First-principles data

crystal, system, method, remark, result
"CHNH on Si-terminated MnP-type RhSi(011), axes b < a < c", -, rev-vdW-DF2, -, "q_Bader(ads) -0.54 e; work-function difference between the surface with and without the adsorbate, one adsorbate per 1.58 nm² -0.48 eV; highest unscaled harmonic adsorbate frequency ω_max 3380 cm^-1"
SiF2CH3 on the Si-terminated C49-TiSi2(021) surface (a < c < b), -, rev-vdW-DF2, -, "q_Bader(ads) -0.10 e; work-function difference between the surface with and without the adsorbate, one adsorbate per 1.36 nm² -0.18 eV; highest unscaled harmonic adsorbate frequency ω_max 3028 cm^-1"
cyclo[CH2CH2CHCHCH] adsorbed on Al-terminated γ-TiAl(110), -, rev-vdW-DF2, -, "q_Bader(ads) -0.82 e; work-function difference between the surface with and without the adsorbate, one adsorbate per 1.37 nm² -0.25 eV; highest unscaled harmonic adsorbate frequency ω_max 3081 cm^-1"
CH2OH* on Si-terminated TaSi2(10-12), -, rev-vdW-DF2, -, "q_Bader(ads) -0.70 e; work-function difference between the surface with and without the adsorbate, one adsorbate per 1.53 nm² -0.30 eV; highest unscaled harmonic adsorbate frequency ω_max 3404 cm^-1"
C2H6 on the clean rutile TiO2(110) surface, "undissociated, 0.87 molecules/nm²", r2SCAN+rVV10, -, "total Bader charge summed over the adsorbate atoms, net of nuclear charge 0.03 e; adsorption-induced vacuum level shift -0.34 eV"
Co(CO)3(NO) adsorbate on the clean (0001) surface of cobalt, "undissociated, 1.19 molecules/nm²", r2SCAN+rVV10, -, "total Bader charge summed over the adsorbate atoms, net of nuclear charge -1.06 e; adsorbate-induced work function change 0.33 eV; unsigned net spin moment of the adsorbate by Hirshfeld population analysis 0.44 Bohr magnetons"
atomic H adsorbed on Sc/Si-terminated ScSi(010) (axes c < a < b), -, rev-vdW-DF2, -, "q_Bader(ads) -0.64 e; work-function difference between the surface with and without the adsorbate, one adsorbate per 1.16 nm² 0.17 eV; highest unscaled harmonic adsorbate frequency ω_max 931 cm^-1"
Pt(MeCp)Me3 adsorbed on bare amorphous InGaZnO4, "coverage 0.86 per nm², intact", r2SCAN+rVV10, "one small patch, and a learned potential made the glass", "total Bader charge summed over the adsorbate atoms, net of nuclear charge 0.15 e; adsorption-induced vacuum level shift -1.07 eV"
"SiF4 on Si0.5Ge0.5(100)-(2×1):Cl, one Cl on every dimer atom", "undissociated, 0.82 molecules/nm²", r2SCAN+rVV10, one random arrangement of the alloy, "total Bader charge summed over the adsorbate atoms, net of nuclear charge -0.02 e; adsorption-induced vacuum level shift 0.05 eV"
CH3 adsorbed on α-cristobalite SiO2(101) with 2.4 OSiMe3 and 2.4 OH per nm², "coverage 0.61 per nm², intact", r2SCAN+rVV10, "distant slab atoms move, so it may depend on the cell's size; one of several forms of this termination; at best metastable, as a reacted form is lower in r2SCAN+rVV10", "total Bader charge summed over the adsorbate atoms, net of nuclear charge 0.03 e; adsorption-induced vacuum level shift -0.04 eV; unsigned net spin moment of the adsorbate by Hirshfeld population analysis 0.90 Bohr magnetons"
Co(acac)2 adsorbed on Co/Si-terminated CoSi(100) precovered with 15.4 Si per nm², "1.56 nm² cell, acac: acetylacetonate", rev-vdW-DF2, the surface itself rearranges; the layer is metastable, q_Bader(ads) -0.30 e; change in work function due to adsorption -0.43 eV; highest unscaled harmonic adsorbate frequency ω_max 3100 cm^-1
CH2CNCH2* on Si-terminated CoSi2(111), -, rev-vdW-DF2, -, "q_Bader(ads) -1.83 e; work-function difference between the surface with and without the adsorbate, one adsorbate per 1.12 nm² -0.53 eV; highest unscaled harmonic adsorbate frequency ω_max 3033 cm^-1"
"XeF2 adsorbed on AlN(0001), with NH2 on three in four of the top Al atoms and NH3 on the rest", "coverage 1.00 per nm², intact", r2SCAN+rVV10, "the slab has an unscreened polarization field; at best metastable, as a reacted form is lower in r2SCAN+rVV10", "total Bader charge summed over the adsorbate atoms, net of nuclear charge -0.02 e; adsorption-induced vacuum level shift 0.09 eV"
atomic I adsorbed on Al-terminated θ-CuAl2(001) precovered with 10.9 F per nm², 1.46 nm² cell, rev-vdW-DF2, the surface itself rearranges; the layer has a lower arrangement that the search missed; the search may have missed a lower arrangement of the layer; may include a further rebuilding of the surface, q_Bader(ads) -0.64 e; change in work function due to adsorption -0.26 eV; highest unscaled harmonic adsorbate frequency ω_max 126 cm^-1
"Rh(CH2CHCH2)3* on NH-precovered Rh(111), 3.8 NH nm⁻²", in-plane cell area 1.57 nm², rev-vdW-DF2, -, q_Bader(ads) -0.17 e; change in work function due to adsorption -0.15 eV; highest unscaled harmonic adsorbate frequency ω_max 3116 cm^-1
SiI on the Ru/Si-terminated CsCl-type RuSi(110) surface, -, rev-vdW-DF2, -, "q_Bader(ads) 0.43 e; work-function difference between the surface with and without the adsorbate, one adsorbate per 0.97 nm² -0.21 eV; highest unscaled harmonic adsorbate frequency ω_max 479 cm^-1"
"MoCl5 on fluorinated m-HfO2(-111), surface F density 18.3 × 10¹⁴ cm⁻²", "undissociated, 0.76 molecules/nm²", r2SCAN+rVV10, "the surface is metastable, as it has a lower form; a bond of the surface opens", "total Bader charge summed over the adsorbate atoms, net of nuclear charge 0.12 e; adsorption-induced vacuum level shift -0.54 eV; unsigned net spin moment of the adsorbate by Hirshfeld population analysis 0.97 Bohr magnetons"
"CpH adsorbed on Ir(111), with a quarter layer of O in fcc hollows (2×2)", "undissociated, 0.98 molecules/nm²", r2SCAN+rVV10, a bond of the surface opens, "total Bader charge summed over the adsorbate atoms, net of nuclear charge 0.51 e; adsorbate-induced work function change -1.06 eV"
Si2Cl6 adsorbed on Si(110)-(1×1)-H with monolayer H termination of the top Si atoms, "undissociated, 0.80 molecules/nm²", r2SCAN+rVV10, -, "total Bader charge summed over the adsorbate atoms, net of nuclear charge -0.02 e; adsorption-induced vacuum level shift -0.02 eV"
Mo(cyclo[CCHCHCHCHCH])(C6H6) adsorbed on Mo/N-terminated β-Mo2N(001), -, rev-vdW-DF2, -, "q_Bader(ads) -1.54 e; work-function difference between the surface with and without the adsorbate, one adsorbate per 1.62 nm² -0.44 eV; highest unscaled harmonic adsorbate frequency ω_max 3069 cm^-1"
cyclo[CCHCHCHCHCH] adsorbate on the Si-terminated (112) facet of tetragonal MoSi2, -, rev-vdW-DF2, -, "q_Bader(ads) -0.68 e; work-function difference between the surface with and without the adsorbate, one adsorbate per 1.24 nm² -0.27 eV; highest unscaled harmonic adsorbate frequency ω_max 3098 cm^-1"
TiNBr adsorbed on N/Ti-terminated TiN(100), -, rev-vdW-DF2, -, "q_Bader(ads) -0.52 e; work-function difference between the surface with and without the adsorbate, one adsorbate per 1.07 nm² 0.94 eV; highest unscaled harmonic adsorbate frequency ω_max 764 cm^-1"
atomic N adsorbed on Mo(321), -, rev-vdW-DF2, -, "q_Bader(ads) -1.22 e; work-function difference between the surface with and without the adsorbate, one adsorbate per 1.11 nm² 0.14 eV; highest unscaled harmonic adsorbate frequency ω_max 543 cm^-1"
CH3CO adsorbed on Ru(0001) precovered with 13.8 O per nm², 1.02 nm² cell, rev-vdW-DF2, -, q_Bader(ads) 0.13 e; change in work function due to adsorption -0.62 eV; highest unscaled harmonic adsorbate frequency ω_max 3047 cm^-1
HCl on C-type (bixbyite) Y2O3(111) after fluorination to 3.1 bridging F per square nanometre, "undissociated, 0.52 molecules/nm²", r2SCAN+rVV10, "at best metastable, as a reacted form is lower in r2SCAN+rVV10", "total Bader charge summed over the adsorbate atoms, net of nuclear charge -0.01 e; adsorption-induced vacuum level shift -0.20 eV"
SiH2SiH2 adsorbed on Si-terminated Mo3Si(110), -, rev-vdW-DF2, -, "q_Bader(ads) -0.41 e; work-function difference between the surface with and without the adsorbate, one adsorbate per 1.35 nm² -0.23 eV; highest unscaled harmonic adsorbate frequency ω_max 2137 cm^-1"
"2,2,6,6-tetramethyl-3,5-heptanedione (enol) adsorbed on hydroxylated α-Al2O3(0001), with 15.3 bridging OH per nm²", "undissociated, 0.73 molecules/nm²", r2SCAN+rVV10, -, "total Bader charge summed over the adsorbate atoms, net of nuclear charge 0.00 e; adsorption-induced vacuum level shift -0.46 eV"
"SiMe3(NMe2) adsorbed on fluorinated wurtzite ZnO(10-10), with 11.9 F per nm²", "undissociated, 0.75 molecules/nm²", r2SCAN+rVV10, "the surface is metastable, as it has a lower form; a bond of the surface opens", "total Bader charge summed over the adsorbate atoms, net of nuclear charge 0.22 e; adsorption-induced vacuum level shift -1.66 eV"
"amorphous Si3N4 with 4.3 NH2 and 4.3 NH per nm², with adsorbed SiH3(NiPr2)", "undissociated, 0.86 molecules/nm²", r2SCAN+rVV10, "one small patch, and a learned potential made the glass; the surface is metastable, as it has a lower form", "total Bader charge summed over the adsorbate atoms, net of nuclear charge -0.01 e; adsorption-induced vacuum level shift -0.06 eV"
"atomic Cl adsorbed on bare cubic TaN(100), distorted", coverage of 0.65 nm⁻², r2SCAN+rVV10, "the thin slab distorts; the surface is metastable, as it has a lower form", "total Bader charge summed over the adsorbate atoms, net of nuclear charge -0.68 e; adsorbate-induced work function change 0.43 eV; unsigned net spin moment of the adsorbate by Hirshfeld population analysis 0.00 Bohr magnetons"
SiH3(NiPr2) on fluorinated β-phase Ga2O3(010) with terminal and bridging F densities of 2.9 and 8.7 nm⁻², "undissociated, 0.73 molecules/nm²", r2SCAN+rVV10, "the surface is metastable, as it has a lower form; at best metastable, as a reacted form is lower in r2SCAN+rVV10", "total Bader charge summed over the adsorbate atoms, net of nuclear charge 0.28 e; adsorption-induced vacuum level shift -1.08 eV"
CH2N* on Pt(111), -, rev-vdW-DF2, -, "q_Bader(ads) -0.34 e; work-function difference between the surface with and without the adsorbate, one adsorbate per 1.29 nm² -0.47 eV; highest unscaled harmonic adsorbate frequency ω_max 3099 cm^-1"